Simulation summary

Q: What does DFT-r2SCAN give for Hf on the Ti site (Hf_Ti) in TiLa3Sb5 (P63/mcm, hexagonal) (1/4 substitution) (remark: doubtful)?
A: The mean density of states in a window of roughly ±0.4 eV centred on E_F is 0.303 states/eV per atom.

Task: estimate the DFT-PBEsol result for a neutral Se vacancy (V_Se) (next to 1 Ta and 2 W) in a sheet of WTaS2Se2 (supercell size: 36 atoms) (remark: doubtful: the cell isn't fully relaxed).
Answer: mean density of states in a window of roughly ±0.4 eV centred on E_F 0.419 states/eV per atom

Task: estimate the DFT (LDA) result for Nb substituting for Co in C15 TiCo2 (Fd-3m) (1 in 16).
Answer: mean density of states in a window of roughly ±0.4 eV centred on E_F 1.393 states/eV per atom

Task: estimate the rev-vdW-DF2 result for VMoS2Se2 (Cm).
Answer: mean density of states in a window of roughly ±0.4 eV centred on E_F 0.314 states/eV per atom, spin polarization near E_F -19.36 % and maximum site-projected spin moment 0.735 μB

Task: estimate the DFT-r2SCAN result for MoTiC2 (R3m, rhombohedral).
Answer: mean density of states in a window of roughly ±0.4 eV centred on E_F 0.083 states/eV per atom

Task: estimate the optB88-vdW result for Cu on the Ni site (Cu_Ni) in Ni2HfSi2 (I4/mmm, tetragonal) (x_Cu = 25%).
Answer: mean density of states in a window of roughly ±0.4 eV centred on E_F 0.442 states/eV per atom

Q: What does DFT-HSE06 give for a neutral Zn interstitial (Zn_i) in ZnMg2Ba3 (P4/mmm, tetragonal) (supercell size: 24 atoms)?
A: The mean density of states in a window of roughly ±0.4 eV centred on E_F is 0.748 states/eV per atom.

Task: estimate the HISS result for a neutral Al-on-Cr antisite in CrAl7 (Fm-3m) (32-atom cell).
Answer: mean density of states in a window of roughly ±0.4 eV centred on E_F 0.288 states/eV per atom, spin polarization near E_F -5.07 %, total magnetization of the cell 12.48 μB and maximum site-projected spin moment 3.854 μB

Q: What does optB88-vdW give for NbCuAl2 (P4/mmm)?
A: The mean density of states in a window of roughly ±0.4 eV centred on E_F is 0.284 states/eV per atom.

Q: What does optPBE-vdW give for La6AgIn5 (Cmmm)?
A: The mean density of states in a window of roughly ±0.4 eV centred on E_F is 0.935 states/eV per atom.

Q: What does optPBE-vdW give for NiCoWTi (Pmmm, orthorhombic)?
A: The mean density of states in a window of roughly ±0.4 eV centred on E_F is 1.068 states/eV per atom.

Q: What does DFT-PBEsol give for a neutral Pd vacancy (site 1 of 2) in CrPtPd6 (P4/mmm) (32-atom cell)?
A: The mean density of states in a window of roughly ±0.4 eV centred on E_F is 1.341 states/eV per atom, the spin polarization near E_F is 29.33 % and the maximum site-projected spin moment is 2.865 μB.

Q: What does DFT-r2SCAN give for vanadium on the Mo site in MoTiSi (Pnma, orthorhombic) (1/8 substitution)?
A: The mean density of states in a window of roughly ±0.4 eV centred on E_F is 0.442 states/eV per atom.

Q: What does DFT-r2SCAN give for Lu on the In site (Lu_In) (site 1 of 3) in In2Pt3 (P63/mmc, hexagonal) (1/16 substitution)?
A: The mean density of states in a window of roughly ±0.4 eV centred on E_F is 0.207 states/eV per atom.

Q: What does SOGGA give for Ga4Pt3Y (P4/mmm, tetragonal)?
A: The mean density of states in a window of roughly ±0.4 eV centred on E_F is 0.461 states/eV per atom.

Task: estimate the r²SCAN+D3(BJ) result for a neutral Zr-on-Mo antisite defect (Zr_Mo) in MoWZr2C4 (P2/m, monoclinic) (supercell size: 32 atoms).
Answer: mean density of states in a window of roughly ±0.4 eV centred on E_F 0.293 states/eV per atom

Task: estimate the DFT-r2SCAN result for a neutral Ga vacancy in Ca4CuGa (I422) (24-atom cell).
Answer: mean density of states in a window of roughly ±0.4 eV centred on E_F 0.807 states/eV per atom

Task: estimate the DFT-HSE06 result for a neutral Te interstitial in Zr6RuTe2 (P31m) (27-atom cell).
Answer: mean density of states in a window of roughly ±0.4 eV centred on E_F 0.543 states/eV per atom

Q: What does DFT-PBEsol give for a neutral Cu-on-Ta antisite defect (Cu_Ta) in Zn5Cu4Ta (P4/mmm, tetragonal) (supercell size: 40 atoms)?
A: The mean density of states in a window of roughly ±0.4 eV centred on E_F is 0.310 states/eV per atom.

Q: What does HSE03 give for a neutral Ir-on-Nb antisite in NbIrNi4 (F-43m) (24-atom cell)?
A: The mean density of states in a window of roughly ±0.4 eV centred on E_F is 0.449 states/eV per atom, the spin polarization near E_F is -15.26 %, the total magnetization of the cell is 12.39 μB and the maximum site-projected spin moment is 0.779 μB.

Task: estimate the DFT-HSE06 result for a neutral B interstitial in Pd5HgAs (P4/mmm) (28-atom cell).
Answer: mean density of states in a window of roughly ±0.4 eV centred on E_F 0.196 states/eV per atom

Q: What does r²SCAN+rVV10 give for Na substituting for Ti in D019 Ti3In (P63/mmc) (8.33% Na)?
A: The mean density of states in a window of roughly ±0.4 eV centred on E_F is 1.143 states/eV per atom.

Task: estimate the DFT-r2SCAN result for Mn substituting for Nb in D022 NbAl3 (I4/mmm) (1 in 9).
Answer: mean density of states in a window of roughly ±0.4 eV centred on E_F 0.171 states/eV per atom, spin polarization near E_F -1.41 %, total magnetization of the cell 2.229 μB and maximum site-projected spin moment 2.955 μB

Task: estimate the DFT-r2SCAN result for a neutral Ag-on-Au antisite defect (Ag_Au) (site 4 of 5) in AlAgAu14 (P4/mmm, tetragonal) (supercell size: 32 atoms).
Answer: mean density of states in a window of roughly ±0.4 eV centred on E_F 0.285 states/eV per atom

Task: estimate the DFT-HSE06 result for Si on the Ge site (Si_Ge) (site 3 of 5) in ZnTi4Ge7 (I-4m2, tetragonal) (x_Si = 14.3%).
Answer: mean density of states in a window of roughly ±0.4 eV centred on E_F 0.308 states/eV per atom

Task: estimate the DFT-r2SCAN result for Sn2Pd3Ca2 (R3m, rhombohedral).
Answer: mean density of states in a window of roughly ±0.4 eV centred on E_F 0.504 states/eV per atom

Q: What does DFT-HSE06 give for a neutral Pd vacancy (Vac_Pd) (site 5 of 5) in Pd14CrV (P4/mmm, tetragonal) (supercell size: 32 atoms)?
A: The mean density of states in a window of roughly ±0.4 eV centred on E_F is 0.599 states/eV per atom, the spin polarization near E_F is 41.80 % and the maximum site-projected spin moment is 3.621 μB.

Q: What does DFT-HSE06 give for Hf on the Nb site (Hf_Nb) in Al11NbTi4 (P4mm, tetragonal) (1/4 substitution)?
A: The mean density of states in a window of roughly ±0.4 eV centred on E_F is 0.314 states/eV per atom.

Task: estimate the TASK result for Pt2RuNb (P4/mmm, tetragonal).
Answer: mean density of states in a window of roughly ±0.4 eV centred on E_F 0.533 states/eV per atom

Task: estimate the DFT-HSE06 result for Fe on the Cu site (Fe_Cu) in Cr2CuTe4 (I41/amd, tetragonal) (1/4 substitution) (remark: doubtful).
Answer: mean density of states in a window of roughly ±0.4 eV centred on E_F 0.224 states/eV per atom, spin polarization near E_F 23.03 % and total magnetization of the cell 26.16 μB

Q: What does DFT-r2SCAN give for a neutral Sb vacancy (V_Sb) in Zr3Hf2Sb3 (P63/mcm, hexagonal) (supercell size: 32 atoms)?
A: The mean density of states in a window of roughly ±0.4 eV centred on E_F is 0.707 states/eV per atom.

Task: estimate the vdW-DF-cx result for a neutral Br vacancy (Vac_Br) in VRb2Cl5Br (I4mm, tetragonal) (supercell size: 36 atoms).
Answer: mean density of states in a window of roughly ±0.4 eV centred on E_F 0.451 states/eV per atom, spin polarization near E_F 99.67 %, total magnetization of the cell 5 μB and maximum site-projected spin moment 1.321 μB